According to optB88-vdW, a neutral vacancy on the aluminum sublattice in AlGaCu₂Se₄ (space group I4̄) (40-atom cell, from the pure elements) (remark: doubtful: it includes the strain energy of another functional's geometry) has a defect formation energy of 2.34 eV.